Computed values

vdW-DF run on TiMo3 (Fm-3m), +3% biaxial strain in the (111) plane finished: calculated band gap = 0.00 eV
HSE run on RbKCu2C4 (P-4m2), at 2 GPa finished: calculated band gap = 3.06 eV